{"compound": "Rh(111) on A-type sesquioxide-structured La₂O₃(0001)", "method": "r2SCAN+rVV10 with HSE06 band edges", "electron barrier [eV]": 2.84}